formula & system & method & remark & result \\
\hline
amorphous SiO₂ with a surface OH density of 4.1 nm⁻² & Cl atom (in Cl3Nb; bonded to Nb; accepting an H bond from O; Cl-Nb 2.37 Å) of the adsorbed product of the step O-H* + O-NbCl4* → (O)2NbCl3* + HCl (earlier: NbCl5 binds at O-H and loses Cl as HCl), coverage 0.69 per nm² & r2SCAN on r2SCAN+rVV10 geometries & one small patch, and a learned potential made the glass; the surface is metastable, as it has a lower form; the product may have lower forms & ground-state QTAIM charge of Cl -0.58 e; final-state Bader charge of Cl, including the core-hole charge 0.08 e; number of electrons gained by the adsorbate on core-hole formation from Bader analysis, which overestimates the charge transfer 0.24 \\
surface of amorphous HfO₂, initially bare, with 15.1 HF per nm² added & recoil ejection of HfF3 from the surface, kick along the outward normal to the group HfF3 as a whole, which has 3 Hf-F bonds to the surface and whose Hf lies 1.54 Å below the highest atom, 1.19 nm² cell at 0 K & RPBE on r2SCAN geometries & not checked against measurements; a learned potential made the glass & unrelaxed removal energy of neutral HfF₃ (all atoms fixed) 9.08 eV \\